First-principles data

r2SCAN+U shifted to the HSE06 gap gives CaYFe2O6 (Pmn21, #31) a refractive index at 589 nm (along a) of 1.70, a refractive index at 589 nm (along b) of 2.77 and a refractive index at 589 nm (along c) of 2.86.
r2SCAN+U shifted to the HSE06 gap gives CuMgMn3O8 (C2/m, #12) a refractive index at 589 nm (nearly perpendicular to the ab plane) of 2.13, a refractive index at 589 nm (at 3° from a) of 2.30 and a refractive index at 589 nm (along b) of 2.34.